Simulation summary

crystal, symmetry, system, method, remark, result
cubic BaSi2, -, "(001) biaxial strain, ε = +2.4%", PBEsol+D3(BJ)-ATM+SOC, -, lowest zone-center optical phonon frequency (negative if imaginary) 56.29 cm^-1
tetragonal Hf2TaWC4, "I4/mmm, tetragonal", -, DFT-r2SCAN, -, density 13.92 g/cm³; mean distance to the closest neighbouring atom 2.241 Å; cell length a 4.516 Å; c lattice constant 9.003 Å; mean distance d_avg of the 6 nearest atoms from the W site 2.265 Å
orthorhombic Ir5Tl, "Cmmm, orthorhombic", -, DFT-HSE06, without LO-TO splitting, highest optical phonon frequency at Γ 193 cm^-1
trigonal CdZn3Se3Te, "P3m1, trigonal", under uniaxial strain of -0.75% in the [11-20] direction, SevenNet-0 (machine-learned potential), -, lowest zone-center optical phonon frequency (negative if imaginary) 26.05 cm^-1